Compound, Space group, Functional, Remark, Energy relative to the composition-weighted average of CaCu₂S₂ and CaCu₂Se₂ in their P3̄m1 forms [meV/atom]
CaCu₂SeS, C2/m, PBEsol+U, doubtful: it includes the strain energy of another functional's geometry, 4.959